When CuGePSe [#160] is calculated with isotropic Eliashberg theory in r²SCAN, the superconducting T_c within the isotropic approximation to Eliashberg theory is 0.0 K.

We ran isotropic Eliashberg theory in r²SCAN on La4Zn2O [#139] and found that its superconducting T_c within the isotropic approximation to Eliashberg theory is 0.0 K.

We ran isotropic Eliashberg theory in r²SCAN on HoCd2 [#191] and found that its superconducting T_c within the isotropic approximation to Eliashberg theory is 1.4 K.

When Ti6O [#163] is calculated with isotropic Eliashberg theory in PBEsol, the superconducting T_c within the isotropic approximation to Eliashberg theory is 0.5 K.

When 413 MAX phase AlTi4N3 is calculated with isotropic Eliashberg theory in r²SCAN, the superconducting T_c within the isotropic approximation to Eliashberg theory is 0.0 K.

We ran isotropic Eliashberg theory in r²SCAN on Sc4BSe3 [#166] (spin-orbit: if heavy) and found that its superconducting T_c within the isotropic approximation to Eliashberg theory is 0.0 K.

When Ti3CuO [#63] is calculated with isotropic Eliashberg theory in r²SCAN, the superconducting T_c within the isotropic approximation to Eliashberg theory is 2.3 K.

We ran isotropic Eliashberg theory in r²SCAN on Ti2V3C5 [#12] and found that its superconducting T_c within the isotropic approximation to Eliashberg theory is 11.6 K.

When NaBa3O2 [#11] is calculated with isotropic Eliashberg theory in r²SCAN (remark: relaxed again into space group Cmcm), the superconducting T_c within the isotropic approximation to Eliashberg theory is 0.0 K.

When NaHg7 [#225] is calculated with isotropic Eliashberg theory in r²SCAN, the superconducting T_c within the isotropic approximation to Eliashberg theory is 1.9 K.

When Ho2Rh3Sn5 [#36] is calculated with isotropic Eliashberg theory in r²SCAN, the superconducting T_c within the isotropic approximation to Eliashberg theory is 0.1 K.

We ran isotropic Eliashberg theory in r²SCAN on ScAlGe [#63] and found that its superconducting T_c within the isotropic approximation to Eliashberg theory is 0.0 K.

When V2RuN [#194] is calculated with isotropic Eliashberg theory in PBEsol, the superconducting T_c within the isotropic approximation to Eliashberg theory is 1.1 K.

When In2Ti5N3 [#166] is calculated with isotropic Eliashberg theory in r²SCAN, the superconducting T_c within the isotropic approximation to Eliashberg theory is 3.1 K.

When marcasite-type copper diselenide is calculated with isotropic Eliashberg theory in r²SCAN, the superconducting T_c within the isotropic approximation to Eliashberg theory is 0.5 K. In experiments on CuSe2 (phase not stated), the superconducting temperature is 2.43 K.

When ScTi2N2 [Immm] is calculated with isotropic Eliashberg theory in r²SCAN, the superconducting T_c within the isotropic approximation to Eliashberg theory is 3.6 K.

When ordered Hf0.5Zr2.5N2 [#12] is calculated with isotropic Eliashberg theory in r²SCAN, the superconducting T_c within the isotropic approximation to Eliashberg theory is 3.5 K.

When Tm3Os [Pnma] is calculated with isotropic Eliashberg theory in r²SCAN, the superconducting T_c within the isotropic approximation to Eliashberg theory is 0.2 K.

We ran isotropic Eliashberg theory in r²SCAN on Y2PdGa [P21/m] and found that its superconducting T_c within the isotropic approximation to Eliashberg theory is 0.2 K.

When DyIr2Si2 [P4/nmm] is calculated with isotropic Eliashberg theory in r²SCAN, the superconducting T_c within the isotropic approximation to Eliashberg theory is 2.1 K.

When AcGe3 [#194] is calculated with isotropic Eliashberg theory in r²SCAN, the superconducting T_c within the isotropic approximation to Eliashberg theory is 4.4 K.

When LiAg3 [#139] is calculated with isotropic Eliashberg theory in r²SCAN, the superconducting T_c within the isotropic approximation to Eliashberg theory is 0.0 K.

We ran isotropic Eliashberg theory in r²SCAN on Ni4CuAl3 [#123] and found that its superconducting T_c within the isotropic approximation to Eliashberg theory is 0.0 K.

We ran isotropic Eliashberg theory in r²SCAN on Mo3Al2Si4 [#21] (spin-orbit: if heavy) and found that its superconducting T_c within the isotropic approximation to Eliashberg theory is 0.4 K.